- NaAuI4O12 in P1, Ge substituting for I (site 2 of 4), 1 in 8: vdW-DF2 net spin moment of the cell 1.001 μB, largest spin moment on one atom 0.218 μB